First-principles data

Ta2Zr (space group I4/mmm) by EAM (force field) → atomic volume 19 Å^3/atom
LuYN2(110) surface (space group P4/mmm), d_slab = 4.7 Å by LAK (remark: doubtful: it includes the strain energy of another functional's geometry) → surface formation energy 1.0 J/m^2
InPN2 (space group P3m1), ultrathin sheet, 1-layer slab by PBE+D3(BJ) → average nearest-neighbor distance 1.810 Å, distance between the outermost atomic planes 3.764 Å, lattice parameter a 2.973 Å
Co2MoB4(100) surface (space group Immm), d_slab = 7.6 Å by DFT-PBE → electronic density of states near the Fermi level (within about 0.2 eV) 0.528 states/eV per atom
MoSi (space group P213), (001) surface, 9.7 Å film by DFT-PBEsol → surface formation energy 2.5 J/m^2
IrTiO4(010) surface (space group Cmmm), d_slab = 6.5 Å by DFT-PBE → workfunction 6.0 eV
Cu2Na2TeO6 (space group C2/m), neutral Te_Cu defect, 33-atom supercell by PBE0+D3(BJ)-ATM (remark: doubtful) → calculated widest band gap in the vicinity of the Fermi level 1.873 eV
ordered MgS0.5Se0.5 (space group R3m) by PW91 (remark: doubtful: it includes the strain energy of another functional's geometry) → E_form -1.4 eV atom⁻¹
GeSiC2 (space group R3m), neutral C interstitial, 28-atom cell, from the pure elements by DFT-PBE (remark: doubtful: it includes the strain energy of another functional's geometry) → E_form 5.8 eV
TiVO4 (space group Pnc2) by DFT-r2SCAN → E_form -3.0 eV atom⁻¹
BaAsBr(010) surface (space group Cc), d_slab = 4.9 Å by DFT (LDA) (remark: doubtful: it includes the strain energy of another functional's geometry) → surface formation energy 0.0 J/m^2
spinel Cr2CdS4 (space group Fd-3m), Co_Cr defect, 25% Co-doped by PBE+U → total magnetization of the cell 9 μB, maximum spin magnetic moment on a single atom 3.092 μB
ScAg2 (space group I4/mmm), (001) surface, 4.5 Å film by DFT-PBE → electronic density of states near the Fermi level (within about 0.2 eV) 0.828 states/eV per atom
Y2CdS4 (space group I41/amd), Tl substituting for Cd, 1 in 4 by r2SCAN+SOC (remark: doubtful: it includes the strain energy of another functional's geometry) → substitutional energy 1.4 eV
TiHfSr2O6 (space group I4/m), Nb_Hf defect, site fraction 1/4 by DFT-PBEsol (remark: doubtful) → total magnetization of the cell 0.259 μB, maximum spin magnetic moment on a single atom 0.032 μB
NiPt3Si4 (space group I4mm), neutral Si vacancy (next to 1 Ni and 5 Pt), 32-atom cell, from the pure elements by DFT-r2SCAN (remark: doubtful: it includes the strain energy of another functional's geometry) → E_form 0.8 eV
Ru2ZrHfSb2(11-20) surface (space group R3m), d_slab = 6.6 Å by DFT-PBEsol (remark: doubtful: the cell's symmetry or starting geometry may have kept it from a lower structure) → electronic density of states near the Fermi level (within about 0.2 eV) 1.183 states/eV per atom
Pb3SSeTe(110) surface (space group I4mm), d_slab = 9.3 Å by DFT-r2SCAN → EA 3.6 eV
2H-MoTe2 (space group P63/mmc), sheet, 2 layers by rev-vdW-DF2 (remark: doubtful) → reciprocal of the direction-averaged inverse hole effective mass 8.410 m0
AlGa5As6 (space group R3), neutral Vac_As defect (site 4 of 4), 48-atom supercell by DFT-PBE (remark: doubtful) → total magnetization of the cell 0.191 μB, maximum spin magnetic moment on a single atom 0.012 μB
BiSbTe2 (space group P3m1), Mo_Sb defect (site 3 of 3), site fraction 1/9 by PBE+D3(BJ) (remark: doubtful) → substitutional energy 2.5 eV
ordered Cd0.5Zn0.5S, (11-20)-oriented film, approximately 8 Å thick, indexed in the unit cell of the ordered structure by DFT-PBEsol → E_vac − E_VBM 6.1 eV
HfSn3O8 (space group P2/m), Bi substituting for Sn (site 2 of 2), 1 in 6 by DFT-PBEsol → lattice parameter a 4.830 Å, lattice constant b 3.242 Å, cell length c 9.682 Å, mean dopant-site bond length (CN = 6) 2.200 Å, ΔV/V (per-atom volumes) 3.056 %
ordered Ga0.5Al0.5N(11-20) surface (space group P3m1), d_slab = 9.5 Å by HSE06@PBE → E_vac − E_VBM 6.7 eV